Calculated properties

1. SrZrO3 (Pnma): G0W0 with spin-orbit coupling computed band gap 5.89 eV